* 4H-silicon carbide, complex formed by a Mg-on-Si substitution and a Sc-on-Si substitution, 4H polytype, charge 0, spin 3/2, on the hexagonal site of Si and the quasi-cubic site of Si, about Cs symmetry, nucleus: Mg with 4 C at 2.08 to 2.12 Å, part of the defect, 2.08 Å from the atom with the most spin: DFT-HSE06 (remark: the ground state is unsure; the isotropic part lacks core polarization) ²⁵Mg A-tensor eigenvalue closest to zero 8.10 MHz, ²⁵Mg principal hyperfine coupling constant of intermediate magnitude 8.75 MHz, ²⁵Mg principal hyperfine coupling constant of largest magnitude 10.9 MHz
* Ho-substituted Pbca HfO2 (antipolar orthorhombic), Ho/(all cations) = 12.5%, compensating O vacancy site fraction = 3.12%, relaxed lattice parameters and positions (zero stress), one Hf28Ho4O62 SQS, no configurational averaging: DFT-PBEsol (remark: not checked against measurements) shortest pseudocubic lattice parameter 5.039 angstrom, middle pseudocubic lattice parameter 5.105 angstrom, long-axis lattice parameter of the pseudocubic cell 5.240 angstrom
* In2O3 (amorphous), O atom (bonded to 4 In at 2.12 to 2.37 Å), sample 7, generated by quenching, no defect introduced: DFT-r2SCAN (remark: such values missed their lab check; a learned potential made the glass) C_Q (e²qQ/h) of ¹⁷O -1.87 MHz, asymmetry parameter η of the electric field gradient tensor 0.27
* amorphous HfO2 between TaN(001) electrodes with 4.8 more O per nm², Ta atom (bonded to 1 O at 2.08 Å, 5 N at 2.23 to 2.39 Å and 1 Ta at 2.75 Å; 2.9 Å from the defect's centre; in the electrode's outer plane) at H on O's site (1.9 Å into the amorphous HfO2 from the electrode's outer plane) in a stack: LAK ΔSCF on r2SCAN geometries (remark: atoms' shifts narrowly missed their lab check; one small model of the interface; the stack has a lower, rebuilt form; includes a wider rearrangement of the stack; atoms move off their sites) Ta 4f core-level shift (CLS) referenced to the same atom in the defect-free cell -0.26 eV
* a-SiO2 slab with a surface OH concentration of 4.1 per nm², reaction O-H* + O-SnMe3* → (O)2SnMe2* + CH4 (later ligand exchange; following O-H* + SnMe4 → O-SnMe3* + CH4; the grafted Sn is bonded to one O of the surface), 1.45 nm² surface cell: HSE06-D3(BJ)//r2SCAN+rVV10 with a ωB97M-V cluster correction (remark: r2SCAN+rVV10 missed its lab check on barriers; may be largely strain; one patch of a glass that a learned potential made) barrier height ΔE‡ 1.58 eV, reverse activation energy relative to the adsorbed products 2.04 eV
* zinc-blende indium(III) phosphide, Sb-on-In substitution, μ_tot(q = +2) = 0 μB, μ_tot(q = +1) = 1 μB: HISS + one-dimensional multiphonon theory with HSE06 coupling (remark: from an extrapolated curve; such values missed their lab check badly, and real capture can be far faster) σ_n(T = 300 K) for direct multiphonon capture of an electron at a defect of charge +2 7.1e-14 cm²
* MoO2(ads) → MoO(ads) + O(ads) on Mo(110) at a C precoverage of 7.1 nm⁻², 1.12 nm² surface supercell: r2SCAN+rVV10//rev-vdW-DF2 (remark: the same calculation in rev-vdW-DF2 missed its lab check on clean surfaces' barriers; the surface itself rearranges; the layer has a lower arrangement that the search missed; the search may have missed a lower arrangement of the layer; may include a further rebuilding of the surface) E_TS − E_IS, with the adsorbed reactant as initial state 1.45 eV
* perovskite BaZrO3 supercell of 8 formula units with 1 Zr replaced by W and 1 Ba removed, lowest-energy config. found, stress = 0, SG R3m: r2SCAN+rVV10 (remark: not checked against measurements) Δr_max(O) from the ideal site 0.17 angstrom
* Pd2Al3 (P-3m1), isolated [10-10] wire in vacuum, 0.74 nm in diameter,, 20 atoms per unit cell, composition Al12Pd8, T = 300 K, transport along the wire axis: PBEsol + non-self-consistent spin-orbit coupling on rescaled r2SCAN geometries (remark: not checked against measurements; partly reconstructed from the ideal cut; a lower structure may have been missed; very sensitive to the Fermi level) ballistic conductance 2.55 G₀, area-specific ballistic conductance G_bal/A 0.457 ×10¹⁵ S/m², ballistic conductance per unit area normalised by its bulk value 0.806, electrical conductivity normalized to the bulk value for the same constant relaxation time 0.392
* reaction of the F⁻ anion with the silicon nitride model compound Si(NH2)2(OH)-NHSiH3 to break the Si–N bond under aqueous conditions, no extra explicit H2O, [etchant] = 1 M, associative mechanism: ωB97M-V/SMD//B3LYP-D4 (remark: this method missed its lab check; with so few waters the separated reactants lie too high, so the etchant seems too reactive) reactant-complex free energy at 25 °C, referenced to the free reactants -25.3 kJ/mol, Gibbs free energy change at 25 °C from the separated reactants to transition state 1 (Si-F bond-forming step) 7.7 kJ/mol, G_rel of the intermediate (adduct, 25 °C, separated reactants as reference) -28.3 kJ/mol, ΔG‡ of the second TS (Si–N scission with H transfer, 25 °C) measured from the separated reactants 44.1 kJ/mol, relative free energy of the product complex (PC) at 25 °C, with the sum of the isolated reactants set to zero -37.3 kJ/mol
* reaction Ir(cod)(Cp)* → Ir(Cp)* + cod* on Ir(211) precovered with 7.7 O per nm², 1.82 nm² cell, cod: 1,5-cyclooctadiene: r2SCAN+rVV10//rev-vdW-DF2 (remark: the same calculation in rev-vdW-DF2 missed its lab check on clean surfaces' barriers; the clean surface was searched harder than the layer; it binds differently on the clean surface; the clean surface's value is doubtful) change in apparent activation energy relative to the clean surface, both measured from the gas phase -1.13 eV
* monoclinic hafnia (P2_1/c), complex formed by a S-on-O substitution and a Sc-on-Hf substitution, charge 0, spin 1/2, on the O site with 3 Hf at a mean 2.08 Å, about C1 symmetry, nucleus: Hf with 6 O at 2.04 to 2.21 Å and 1 S at 2.85 Å, 2.85 Å from the atom with the most spin: DD-PBE0 on HSE06 geometries (remark: this charge is never the stable one; the isotropic part lacks core polarization) Hf-177 isotropic HFCC 7.51 MHz, ¹⁷⁷Hf anisotropic hyperfine parameter b (A∥ = a + 2b) 2.89 MHz